Calculated properties

formula & space group & theory & Hill-averaged shear modulus G$_{H}$ [GPa] & aggregate Young's modulus Y (VRH) [GPa] & C11 [GPa] & C12 [GPa] & C13 [GPa] \\
\hline
In2S2Se & R-3m & rev-vdW-DF2 & 23.16 & 58.02 & 110.0 & 37.97 & 19.12 \\